Calculated properties

HSE06 run on ZrSeTe, 2D form finished: theoretical bandgap energy = 1.11 eV
RPBE run on YNbO₄ (No. 125) (remark: doubtful: it includes the strain energy of another functional's geometry) finished: formation energy = -2.99 eV/atom